{"formula": "Ni3Pt12Zn", "sg": "P4/mmm", "xc": "DFT-r2SCAN", "mean Bader atomic volume of nickel [Å^3]": 9.9, "mean Bader atomic volume of platinum [Å^3]": 15.9, "mean Bader atomic volume of zinc [Å^3]": 9.6}
{"formula": "PtZn8Ga2", "sg": "C2/m", "xc": "DFT-r2SCAN", "mean Bader atomic volume of platinum [Å^3]": 21.8, "mean Bader atomic volume of zinc [Å^3]": 14.5, "mean Bader atomic volume of gallium [Å^3]": 18.0}
{"formula": "CrCo3Ni2", "sg": "C2/m", "xc": "DFT-r2SCAN", "mean Bader atomic volume of chromium [Å^3]": 9.8, "mean Bader atomic volume of cobalt [Å^3]": 11.2, "mean Bader atomic volume of nickel [Å^3]": 11.4}
{"formula": "Ca5InGa2", "sg": "#140", "xc": "DFT-r2SCAN", "mean Bader atomic volume of calcium [Å^3]": 17.7, "mean Bader atomic volume of indium [Å^3]": 70.3, "mean Bader atomic volume of gallium [Å^3]": 42.2}